Task: estimate the r²SCAN+rVV10//rev-vdW-DF2 result for MoCp2 adsorbed on Mo(111) (remark: the same calculation in rev-vdW-DF2 missed its lab check).
Answer: formation energy (against Mo(s), CH4(g) and H2(g)) 8.58 eV

Q: What does r²SCAN give for interstitial O in amorphous In-Ga-Zn oxide (In:Ga:Zn = 3:1:1) (at a site where it rests at charge 0 as a peroxide ion, with O bonded to Zn at 2.00 Å, In at 2.19 Å, In at 2.21 Å, and O bonded to In at 2.33 Å, In at 2.42 Å, Zn at 2.50 Å, In at 2.55 Å, Fermi level at the conduction band minimum, against ½O2) (remark: a learned potential made the glass; not checked against measurements, and a related check on crystals missed; a single hole may be bound too weakly; one site in one model)?
A: The formation energy (charge -1) is 0.31 eV.

Q: What does r²SCAN give for N-doped amorphous In-Zn-O (one N_O, In:Zn = 1:1) (O site with original O–In bond lengths of 2.08, 2.09, 2.26 and 2.33 Å, EF at the CBM, referenced to ½N2 and ½O2) (remark: a learned potential made the glass; not checked against measurements, and a related check on crystals missed; one site in one model)?
A: The formation energy (charge +1) is 5.79 eV.

Task: estimate the rev-vdW-DF2 result for CH3C(CH)CH2 adsorbed on Al/Rh-terminated RhAl(110) (remark: this method missed its lab check).
Answer: formation energy (against CH4(g) and H2(g)) 3.59 eV

Q: What does r²SCAN+rVV10//rev-vdW-DF2 give for NH2 on Ru(0001) in the presence of preadsorbed acac (1.9 ligands/nm²) (1.59 nm² cell, acac: acetylacetonate) (remark: the same calculation in rev-vdW-DF2 missed its lab check on clean surfaces)?
A: The formation energy (against NH3(g) and H2(g)) is -0.78 eV.

Task: estimate the RPBE//rev-vdW-DF2 result for SiBrI adsorbed on the (010) surface of ScSi with mixed Sc/Si termination (lattice parameters c < a < b) (remark: the same calculation in rev-vdW-DF2 missed its lab check; some starts fell apart, so it may be short-lived).
Answer: formation energy (against HBr(g), SiH4(g), HI(g) and H2(g)) -2.57 eV

Q: What does HSE06 give for interstitial H near the interface of amorphous ZrO2 on amorphous Al2O3 (1.7 Å into the amorphous Al2O3 from interface 1, bonded to 1 O at charge +1, bonded to 1 Al at charge -1, Fermi level at the VBM of amorphous ZrO2, against H2 molecules) (remark: one site in one model; not checked against measurements)?
A: The formation energy (charge +1) is -3.24 eV and the formation energy (charge -1) is 4.39 eV.

Q: What does rev-vdW-DF2 give for Rh(CH2CHCH2)(CH2CHCH)(ads) on Rh(211) (remark: this method missed its lab check)?
A: The formation energy (against Rh(s), CH4(g) and H2(g)) is 3.90 eV.

Task: estimate the rev-vdW-DF2 result for Si-terminated IrSi(011) slab (axes b < a < c) carrying adsorbed SiClCH2CHCH2 (remark: this method missed its lab check).
Answer: formation energy (against CH4(g), SiH4(g), HCl(g) and H2(g)) -0.25 eV

Q: What does r²SCAN+rVV10//rev-vdW-DF2 give for CH3C(O)NC(ads) on Ir(111) (remark: the same calculation in rev-vdW-DF2 missed its lab check)?
A: The formation energy (against CH4(g), NH3(g), H2O(g) and H2(g)) is 3.69 eV.

Task: estimate the DD-PBE0 result for F on O's site in amorphous In-Ga-Zn oxide (In:Ga:Zn = 3:2:1) (at an O site originally bonded to Ga at 1.86 Å, Ga at 1.95 Å, In at 2.15 Å, Fermi level at the conduction band minimum, against ½F2 and ½O2) (remark: a learned potential made the glass; not checked against measurements; one site in one model; includes a lasting rearrangement of the glass).
Answer: formation energy (charge +1) -0.71 eV

Q: What does rev-vdW-DF2 give for WO(OH)/t-WSi2(112) (Si-terminated) (remark: this method missed its lab check; some starts fell apart, so it may be short-lived)?
A: The formation energy (against W(s), H2O(g) and H2(g)) is -1.55 eV.

Q: What does r²SCAN+rVV10//rev-vdW-DF2 give for CH3N(CH2)NH2(ads) on Ni(111) (remark: the same calculation in rev-vdW-DF2 missed its lab check)?
A: The formation energy (against CH4(g), NH3(g) and H2(g)) is 2.54 eV.

Task: estimate the optB88-vdW//rev-vdW-DF2 result for SiH2OH* on tetragonal MoSi2(110) (Mo/Si termination) (remark: the same calculation in rev-vdW-DF2 missed its lab check).
Answer: formation energy (against H2O(g), SiH4(g) and H2(g)) -1.80 eV

Q: What does RPBE//rev-vdW-DF2 give for WBr2(ads) on W(110) (remark: the same calculation in rev-vdW-DF2 missed its lab check)?
A: The formation energy (against W(s), HBr(g) and H2(g)) is -2.18 eV.

Task: estimate the DD-PBE0 result for a-In-Ga-O (In:Ga = 3:1) containing an F_i defect (fluoride site at q = -1, bond lengths F–In 2.13 and 2.22 Å, F–Ga 2.33 Å, EF at the CBM, relative to ½F2) (remark: a learned potential made the glass; not checked against measurements; one site in one model).
Answer: formation energy (charge -1) -3.09 eV